Compound & Space group & System & Functional & Electron affinity [eV] \\
\hline
strontium zirconium selenide & No. 62 & (010) slab, 5.9 Å film & r2SCAN+D3(BJ) & 4.35 \\
Al$_5$P$_2$AsSb$_2$ & No. 160 & (11-20) slab, 8.2 Å film & GAM & 3.85 \\